[PBEsol ΔSCF on r2SCAN+rVV10 geometries] bare RuAl(110), surface Ru atom (bonded to 6 Al and 4 Ru, and to Cl of the adsorbate; 0.2 Å above the adsorbate-free surface's top heavy atom; one of 4 alike) beside intact adsorbed WCl5, coverage 1.00 per nm² (remark: its lab check passed, but had no case like this; at best metastable, as a reacted form is lower): core-level Ru 3d5/2 binding-energy shift (relative to the substrate's own line) = 0.27 eV